Si dangling bond back-bonded to two N and one O near the Si4O5N2/Si(001) interface, 1.9 Å into the amorphous Si4O5N2 from interface 1, total charge 0, reaction: Si-H + H′2 → Si-H′ + HH′
functional: r2SCAN+rVV10 + transition-state theory with a kT/h prefactor
remark: one path at one site in one model; not checked against measurements
log10 of the zero-point-energy-corrected forward reaction frequency in Hz (s⁻¹) at 125 °C: -22.4
log10 of the zero-point-energy-corrected forward reaction frequency in Hz (s⁻¹) at 400 °C: -7.8
log10(k_rev/s⁻¹) with zero-point energy correction at 125 °C: -22.8
log10(k_rev/s⁻¹) with zero-point energy correction at 400 °C: -8.0

O vacancy near the interface of SiO2 on polar 4H-SiC surfaces, 5.2 Å into the amorphous SiO2 from interface 1, the Si face, (0001), of 4H-SiC against SiO2, total charge 0, reaction: Si-Si + HF → Si-F + H-Si
functional: RPBE + transition-state theory with a kT/h prefactor
remark: one path at one site in one model; not checked against measurements
log10 of the zero-point-energy-corrected forward reaction frequency in Hz (s⁻¹) at 125 °C: -5.4
log10 of the zero-point-energy-corrected forward reaction frequency in Hz (s⁻¹) at 400 °C: 2.3
log10(k_rev/s⁻¹) with zero-point energy correction at 125 °C: -26.1
log10(k_rev/s⁻¹) with zero-point energy correction at 400 °C: -9.9

an O vacancy near the interface of amorphous SiO2 on amorphous InGaZnO4, 5.9 Å into the amorphous SiO2 from interface 2, total charge 0, reaction: Si-Si + H2O → Si-OH + H-Si
functional: r2SCAN + transition-state theory with a kT/h prefactor
remark: one path at one site in one model; not checked against measurements
log10 of the zero-point-energy-corrected forward reaction frequency in Hz (s⁻¹) at 125 °C: -8.9
log10 of the zero-point-energy-corrected forward reaction frequency in Hz (s⁻¹) at 400 °C: 0.2
log10(k_rev/s⁻¹) with zero-point energy correction at 125 °C: -9.3
log10(k_rev/s⁻¹) with zero-point energy correction at 400 °C: 0.0

•Ge≡Si3 dangling-bond center close to the SiO2/relaxed Si0.75Ge0.25(001) interface, 0.5 Å into the Si0.75Ge0.25 from interface 2, total charge 0, reaction: Ge• + H2 → Ge-H + H
functional: HISS + transition-state theory with a kT/h prefactor
remark: one path at one site in one model; the released atom ends up bonded, not free; the reactants have a lower arrangement; the same calculation in HSE06 missed its lab check
log10 of the zero-point-energy-corrected forward reaction frequency in Hz (s⁻¹) at 125 °C: 9.0
log10 of the zero-point-energy-corrected forward reaction frequency in Hz (s⁻¹) at 400 °C: 10.9

Si_2O≡Si dangling bond near the interface in Si(001)/SiO2/HfO2, 0.6 Å into the Si from interface 1, the upper (001) face of Si against SiO2, total charge 0, reaction: Si• + HF → Si-F + H
functional: r2SCAN+rVV10 + transition-state theory with a kT/h prefactor
remark: one path at one site in one model; the released atom ends up bonded, not free; not checked against measurements
log10 of the zero-point-energy-corrected forward reaction frequency in Hz (s⁻¹) at 125 °C: -6.3
log10 of the zero-point-energy-corrected forward reaction frequency in Hz (s⁻¹) at 400 °C: 1.8
log10(k_rev/s⁻¹) with zero-point energy correction at 125 °C: -7.3
log10(k_rev/s⁻¹) with zero-point energy correction at 400 °C: 1.2

ordinary Al–O bond in the vicinity of the interface of amorphous Al2O3 on amorphous InGaZn4O7, 1.3 Å into the amorphous Al2O3 from interface 2, total charge 0, reaction: Al-O + H2 → Al-H + H-O
functional: HSE06 + transition-state theory with a kT/h prefactor
remark: one path at one site in one model; more than one step, with one saddle converged; not checked against measurements
log10 of the zero-point-energy-corrected forward reaction frequency in Hz (s⁻¹) at 125 °C: -17.8
log10 of the zero-point-energy-corrected forward reaction frequency in Hz (s⁻¹) at 400 °C: -5.0
log10(k_rev/s⁻¹) with zero-point energy correction at 125 °C: 7.8
log10(k_rev/s⁻¹) with zero-point energy correction at 400 °C: 10.1

a Si dangling bond (backed by three O) near the interface of SiO2 on Si(001) (model 3), 3.6 Å into the amorphous SiO2 from interface 2, total charge 0, reaction: Si-H + HF → Si-F + H2
functional: r2SCAN + transition-state theory with a kT/h prefactor
remark: one path at one site in one model; more than one step, with one saddle converged; not checked against measurements
log10 of the zero-point-energy-corrected forward reaction frequency in Hz (s⁻¹) at 125 °C: -5.8
log10 of the zero-point-energy-corrected forward reaction frequency in Hz (s⁻¹) at 400 °C: 2.1
log10(k_rev/s⁻¹) with zero-point energy correction at 125 °C: -20.2
log10(k_rev/s⁻¹) with zero-point energy correction at 400 °C: -6.4

host O atom near the interface of a-HfO2 on a-InGaZn4O7, 2.9 Å into the amorphous InGaZn4O7 from interface 2, total charge +1, reaction: O-H → H on another O, sought towards the channel's middle
functional: r2SCAN + transition-state theory with a kT/h prefactor
remark: one path at one site in one model; the reactants have a lower arrangement; not checked against measurements
log10 of the zero-point-energy-corrected forward reaction frequency in Hz (s⁻¹) at 125 °C: 10.5
log10 of the zero-point-energy-corrected forward reaction frequency in Hz (s⁻¹) at 400 °C: 11.7